First-principles data

- rhombohedral bismuth(III) selenide, interstitial Cu atom (Cu_i): DD-RSH-CAM distance from the Cu atom to its nearest neighbour, Se (charge +1) 2.41 Å